LC-ωPBE-D3(BJ)/SMD//B3LYP-D4 predicts that the breaking of the Si-O bond by H2O attack on Si(CH₃)F₂-OSiH₃ (a molecular model of low-k organosilicate) in aqueous media (3 further explicit waters, in pure water, associative path) (remark: this method missed its lab check) has a ΔGRC relative to isolated reactants (T = 25 °C) of 24.1 kJ mol⁻¹, a ΔG_TS1 relative to the sum of the isolated reactants (Si–O bond making, T = 25 °C) of 48.0 kJ mol⁻¹, a ΔGIM relative to the sum of the isolated reactants (adduct intermediate, T = 25 °C) of 44.0 kJ mol⁻¹, a Gibbs free energy of TS2 (Si–O bond cleavage with 3 H transfers) relative to the separated reactants at 25 °C of 70.4 kJ mol⁻¹ and a Gibbs free energy of the product complex relative to the separated reactants at 25 °C of 29.0 kJ mol⁻¹.

PBE0-D3(BJ)/SMD//B3LYP-D4 predicts that water attack on cluster-modeled ScN (Sc(OH)F(H₂O)-NHSc(OH)₂(H₂O)) with Sc-N bond rupture in aqueous solution (3 further explicit waters, in pure water, hydrolysis) (remark: this method missed its lab check; includes the metal's uptake of water; the metal may hold too few waters; forms with a further bridge, which can be much lower, were left out) has a ΔGRC relative to isolated reactants (T = 25 °C) of -52.5 kJ mol⁻¹, a Gibbs energy of the transition state relative to the separated reactants (Sc-N breaking and H transfer, 25 °C) of -5.4 kJ mol⁻¹ and a Gibbs free energy of the product complex relative to the separated reactants at 25 °C of -119.0 kJ mol⁻¹.

ωB97M-V/C-PCM//B3LYP-D4 gives aqueous HF/H₃O⁺ cleavage of the B-N bond of the B(NH₂)₂-NHB(NH₂)₂ cluster, a model of boron nitride (3 further explicit waters, etchant at 1 mol/L, its parts already together, associative path) (remark: this method missed its lab check) a ΔGRC relative to isolated reactants (T = 25 °C) of -44.5 kJ mol⁻¹, a ΔG_TS1 relative to the sum of the isolated reactants (B–F bond making, T = 25 °C) of -15.1 kJ mol⁻¹, a relative free energy ΔG of the adduct IM1 at 25 °C (separated reactants taken as zero) of -81.1 kJ mol⁻¹, a Gibbs energy ΔG of transition state 2 (transfer of hydrogen) relative to the infinitely separated reactants at 25 °C of -71.2 kJ mol⁻¹, a ΔG of the second intermediate vs. separated reactants (adduct, 25 °C) of -115.6 kJ mol⁻¹ and a Gibbs energy ΔG at 25 °C of the third intermediate (an adduct) referenced to infinitely separated reactants of -58.0 kJ mol⁻¹.

PBE0-D3(BJ)/SMD//B3LYP-D4 gives the SiF₃-NHSiF₃ + H2O reaction in aqueous solution (Si–N cleavage, silicon nitride cluster model) (3 further explicit waters, in pure water, associative path) (remark: this method missed its lab check) a ΔGRC relative to isolated reactants (T = 25 °C) of 18.4 kJ mol⁻¹, a ΔG_TS1 relative to the sum of the isolated reactants (Si–O bond making, T = 25 °C) of 26.4 kJ mol⁻¹, a relative free energy ΔG of the adduct IM1 at 25 °C (separated reactants taken as zero) of -13.8 kJ mol⁻¹, a ΔG of the second intermediate vs. separated reactants (adduct, 25 °C) of -19.5 kJ mol⁻¹, a ΔG‡ of TS3 (step with 2 H transfers) with respect to the separated reactants at 25 °C of 12.2 kJ mol⁻¹ and a Gibbs energy ΔG at 25 °C of the third intermediate (an adduct) referenced to infinitely separated reactants of -6.6 kJ mol⁻¹.

ωB97M-V/C-PCM//B3LYP-D4 predicts that HF-mediated Si–N bond cleavage in the Si(OH)₃-NHSiH₃ cluster model of SiN_x in water (6 further explicit waters, etchant at 1 mol/L, associative path) (remark: this method missed its lab check) has a ΔGRC relative to isolated reactants (T = 25 °C) of 22.6 kJ mol⁻¹, a ΔG_TS1 relative to the sum of the isolated reactants (Si–F bond making, T = 25 °C) of 51.2 kJ mol⁻¹, a ΔGIM relative to the sum of the isolated reactants (adduct intermediate, T = 25 °C) of -9.3 kJ mol⁻¹, a G(TS2) − G(separated reactants) for the Si–N bond-breaking step at 25 °C of -8.8 kJ mol⁻¹ and a Gibbs free energy of the product complex relative to the separated reactants at 25 °C of -30.1 kJ mol⁻¹.

ωB97M-V/C-PCM//B3LYP-D4 gives In–O bond cleavage in InCl₂(H₂O)-OIn(OH)₂(H₂O) (a cluster model of In₂O₃) by H₃PO₄ in aqueous solution (3 further explicit waters, etchant at 1 mol/L, a path on which the metal first binds the new group) (remark: this method missed its lab check; includes the metal's uptake of water; the metal may hold too few waters; forms with a further bridge, which can be much lower, were left out) a ΔGRC relative to isolated reactants (T = 25 °C) of -43.2 kJ mol⁻¹, a Gibbs energy with respect to the infinitely separated reactants of the intermediate with the bond intact and a new group other than water coordinated to the metal at 25 °C of -114.0 kJ mol⁻¹, a free-energy change from the separated reactants to the second transition state (In–O bond scission accompanied by hydrogen transfer) at 25 °C of -71.8 kJ mol⁻¹ and a Gibbs free energy of the product complex relative to the separated reactants at 25 °C of -91.2 kJ mol⁻¹.

LC-ωPBE-D3(BJ)/SMD//B3LYP-D4 predicts that the reaction in which aqueous H₂O₂ retains its O–O bond while splitting the Hf–N bond of a Hf(OH)₃-NH₂ cluster mimicking an oxidized hafnium nitride surface (3 further explicit waters, etchant at 1 mol/L, a path on which the metal first binds the new group) (remark: this method missed its lab check; includes the metal's uptake of water; the metal may hold too few waters) has a ΔGRC relative to isolated reactants (T = 25 °C) of -124.5 kJ mol⁻¹, a ΔG_TS1 relative to the sum of the isolated reactants (Hf–O bond making, T = 25 °C) of -85.5 kJ mol⁻¹, a G(first intermediate) − G(separated reactants) at 25 °C (intermediate with the bond intact and a new non-water group on the metal) of -108.1 kJ mol⁻¹, a TS2 free energy vs. free reactants (2 H transfers, 25 °C) of -87.6 kJ mol⁻¹, a Gibbs free energy change at 25 °C from the separated reactants to the second intermediate, with the bond intact and a new non-water ligand on the metal center of -122.5 kJ mol⁻¹ and a ΔG‡ of TS3 (step with 2 H transfers) with respect to the separated reactants at 25 °C of -109.0 kJ mol⁻¹.

ωB97M-V/C-PCM//B3LYP-D4 gives water attack on cluster-modeled HfO₂ (Hf(OH)F₂-OHf(OH)₃) with Hf-O bond rupture in aqueous solution (3 further explicit waters, in pure water, hydrolysis) (remark: this method missed its lab check; includes the metal's uptake of water; the metal may hold too few waters; forms with a further bridge, which can be much lower, were left out) a ΔGRC relative to isolated reactants (T = 25 °C) of -185.8 kJ mol⁻¹, a G(TS) − ΣG(isolated reactants) for Hf–O bond cleavage at 25 °C of -112.7 kJ mol⁻¹ and a Gibbs free energy of the product complex relative to the separated reactants at 25 °C of -137.9 kJ mol⁻¹.